Simulation summary

ScNb3O6 in R-3c | DFT-HSE06 | static dielectric constant: 14
Bi2O3 in R-3c | r²SCANh | static dielectric constant: 45; vs measured: Bi2O3 (P21/c): static permittivity 18.2 (298 K, at 2 MHz)
yttrium oxytelluride in P-3m1, No. 164 | DFT-r2SCAN | static dielectric constant: 15
LuO6Ra2Ta in R-3m, No. 166 | PBE0 | static dielectric constant: 46